Calculated properties

Within PBEsol, NiMoWNb (space group F$\bar{4}$3m) (remark: doubtful) is found to have a ρ(300 K) of 67.7 uOhm cm.

Ag$_2$Na (space group Fd$\bar{3}$m) was studied in PBEsol, where its ρ(300 K) equals 5.2 uOhm cm.

α-Zr (at 4 GPa) was studied in PBEsol, where its ρ(300 K) equals 48.3 uOhm cm. In experiments on Zr (hexagonal, P63/mmc) at ambient pressure, the resistivity is 40 μΩ cm (273 K).

Within r²SCAN, delta′-Al$_3$Li is found to have a ρ(300 K) of 4.7 uOhm cm.

Within PBEsol, alpha-NiS is found to have a ρ(300 K) of 40.8 uOhm cm.

hexagonal close-packed Na was studied in PBEsol, where its ρ(300 K) equals 3.5 uOhm cm. Experimentally, Na (Im-3m) has a resistivity of 4.2 μΩ cm (273 K, printed as conductivity).

Within PBEsol, Li (space group Fm$\bar{3}$m) is found to have a ρ(300 K) of 9.8 uOhm cm. Experiment gives Li (bcc, Im-3m) a resistivity of 8.5 μΩ cm (273 K, limit for highest purity, annealed).

Within r²SCAN, AlB2-type TiB2 (space group P6/mmm) (-3% biaxial strain in the (0001) plane) is found to have a ρ(300 K) of 5.0 uOhm cm. In experiments on unstrained TiB2 (P6/mmm), the resistivity is 9 μΩ cm (298 K, probably sintered sample).

Within PBEsol, Cu (space group Fm-3m) (at 8 GPa) is found to have a ρ(300 K) of 1.5 uOhm cm. When Cu (Fm-3m) at ambient pressure is measured, the resistivity is 1.673 μΩ cm (293 K).

ordered Ta$_{0.5}$Nb$_{0.5}$W (space group F$\bar{4}$3m) (on the lattice of TaW2Mo) was studied in PBEsol (remark: doubtful), where its ρ(300 K) equals 5.0 uOhm cm.

Pt (+3% uniaxial strain along [110]) was studied in r²SCAN, where its ρ(300 K) equals 10.4 uOhm cm. Experimentally, unstrained Pt (Fm-3m) has a resistivity of 9.81 μΩ cm (bulk).

MAX-phase GaTi$_2$C (on the lattice of Ti2AlC) was studied in PBEsol, where its ρ(300 K) equals 14.2 uOhm cm.